DFT results

* 3C-silicon carbide (space group #216), Sr replacing C (Sr_C): r²SCAN nearest-neighbour Sr–Si distance, charge state +4 2.65 Å, off-centre displacement of the Sr atom at charge +4 0.14 Å, nearest-neighbour Sr–Si distance, charge state +3 2.68 Å, off-centre displacement of the Sr atom at charge +3 0.12 Å, nearest-neighbour Sr–Si distance, charge state +2 2.51 Å, off-centre displacement of the Sr atom at charge +2 0.91 Å
* diamond cubic silicon, Sr on a lattice site (Sr_Si): HSE nearest-neighbour Sr–Si distance, charge state -2 2.97 Å, off-centre displacement of the Sr atom at charge -2 1.19 Å